With r²SCAN, we obtain for Zn<sub>3</sub>Mg<sub>2</sub>S<sub>4</sub>Se in I-4m2, #119 a mean atomic volume of 21.4 Å³/atom.
With r²SCAN, we obtain for Mg<sub>3</sub>Y<sub>2</sub>Ge<sub>2</sub> in P-1, #2 a mean atomic volume of 22.6 Å³/atom.
With r²SCAN, we obtain for InCs<sub>2</sub>Br<sub>4</sub>Cl in I4mm, #107 a mean atomic volume of 40.7 Å³/atom.
With r2SCAN+SOC, we obtain for MoAl in P4/nmm a mean atomic volume of 15.2 Å³/atom.
Calculations on Ta2MnRu in P4/mmm with MACE-MPA-0 (machine-learned potential) yield a mean atomic volume of 15.0 Å³/atom.
Calculations on HgCd<sub>2</sub>Te<sub>3</sub> in Cc, #9 with Stillinger-Weber (force field) yield a mean atomic volume of 33.9 Å³/atom.
With r²SCAN, we obtain for AlAgCoTi in P4mm, #99 a mean atomic volume of 14.2 Å³/atom.
Calculations on Ga<sub>4</sub>Al<sub>2</sub>P<sub>5</sub>As in P1, #1 with GGA-PBEsol yield a mean atomic volume of 20.6 Å³/atom.
Calculations on Pd2Ni6N in Fm-3m with r2SCAN+rVV10 yield a mean atomic volume of 10.9 Å³/atom.
Calculations on Al<sub>8</sub>Cu<sub>2</sub>Co in C2/m, #12 with r²SCAN yield a mean atomic volume of 14.7 Å³/atom.
Calculations on Ti2Au2AlIn in Amm2 with HSE yield a mean atomic volume of 17.3 Å³/atom.
With r²SCAN, we obtain for YMoN3 in P21/m a mean atomic volume of 15.4 Å³/atom.
With GGA-PBEsol, we obtain for NbTaZr<sub>4</sub>Si<sub>4</sub> in P4/m, #83 a mean atomic volume of 17.3 Å³/atom.
With PET-OMat-S (machine-learned potential), we obtain for ZrCo<sub>2</sub>Si<sub>2</sub> in I4/mmm, #139 a mean atomic volume of 13.6 Å³/atom.
With r2SCAN+D3(BJ), we obtain for UWC2 in Pnma a mean atomic volume of 12.4 Å³/atom.
Calculations on CuIr2Al4 in P4/mmm with r²SCAN yield a mean atomic volume of 14.8 Å³/atom.
With GGA-PBEsol, we obtain for Ga4S4TeSe in Imm2 a mean atomic volume of 25.1 Å³/atom.
With r²SCAN, we obtain for NbTa<sub>2</sub>Zn<sub>3</sub>F<sub>18</sub> in Immm, #71 a mean atomic volume of 16.0 Å³/atom.
With GFN1-xTB (tight binding), we obtain for PtNbS<sub>3</sub>Se in Pm, #6 (remark: doubtful: it relaxed to a cell whose proportions differ from the given one's by over 8%) a mean atomic volume of 17.1 Å³/atom.
With GGA-PBEsol, we obtain for KTcCl6 in R-3m a mean atomic volume of 25.1 Å³/atom.
With HSE, we obtain for GaInFe<sub>4</sub>Y<sub>4</sub> in C2/m, #12 a mean atomic volume of 19.9 Å³/atom.
Calculations on Sn4Ge4Se3STe4 in Cm with r2SCAN+rVV10 yield a mean atomic volume of 27.5 Å³/atom.
With r²SCAN, we obtain for Ge2Si5 in C2/m a mean atomic volume of 20.8 Å³/atom.
Calculations on Nb<sub>3</sub>TaGa<sub>4</sub>O<sub>16</sub> in C2, #5 with HSE yield a mean atomic volume of 10.6 Å³/atom.